DFT results

Ir4Pt5 (space group I4/mmm), (100) surface plane, 12.4 Å film by PET-OMat-S (machine-learned potential) -> surface energy 2.09 J/m²
PdSnSe4 (space group P2/m) by PBEsol+DMFT -> theoretical band gap 0.00 eV
Lu2SnCl2 (space group P-3m1), two-dimensional crystal, 2 layers by GAM -> work function 3.60 eV
CaLaNiCu (space group Amm2), (010) surface plane, 7.9 Å film by MS0 -> work function 3.01 eV
SrCaAu2Ga2 (space group P-3m1), (11-20) surface, 4.6 Å film by HISS -> work function 3.37 eV
K2SrSnCl6 (space group R3), neutral point defect Sr(K) (site 1 of 2), 30-atom cell by DFT (r2SCAN) -> net spin moment of the cell 1 μB, largest spin moment on one atom 0.373 μB
Sr2Zn3InAl4 (space group P-4m2), neutral point defect V(Al) (site 3 of 3), 30-atom cell, from the pure elements by hybrid DFT (HSE06) (remark: doubtful: it includes the strain energy of another functional's geometry) -> defect formation energy 0.71 eV
VSnS3Se (space group Ima2) by DFT-PBEsol -> volume 21.7 Å³ per atom
CaMgY2 (space group P4mm), point defect W(Ca), 1 in 8 by DFT (r2SCAN) -> density of states within about 0.4 eV of the Fermi level 1.145 states/eV per atom
BaTiO3 (space group C2/m), neutral point defect H(i), 30-atom cell, from the pure elements by MACE-MPA-0 (machine-learned potential) -> defect formation energy -0.18 eV
Ca2Ag5Zn2 (space group P4/mmm), Ga substituting for Zn, 1 in 8 by DFT (r2SCAN) -> lattice constant a 4.357 Å, lattice constant c 9.574 Å, mean distance from the doped site to its 5 nearest neighbours 2.584 Å, change in volume per atom 0.197 %
Ga2S2Te (space group I41md), point defect Ca(Ga), 25% Ca by B3LYP -> theoretical gap between filled and empty levels 1.375 eV, net spin moment of the cell 1 μB, largest spin moment on one atom 0.375 μB
Pb2FeBiO6 (space group C2/m), (010) surface, 11.3 Å film by DFT (LDA) (remark: not the ground state) -> largest spin moment on one atom 2.169 μB
Cd2Zn5HgS2Te6 (space group Amm2) by SevenNet-0 (machine-learned potential) -> volume 29.5 Å³ per atom
TiRhP (space group P31m), neutral point defect V(Ti), 27-atom cell, from the pure elements by SCAN+rVV10 (remark: doubtful: it includes the strain energy of another functional's geometry) -> defect formation energy 3.10 eV
MgAu5Bi (space group P4/mmm), neutral point defect Au(i), 28-atom cell, from the pure elements by DFT (r2SCAN) -> defect formation energy -0.20 eV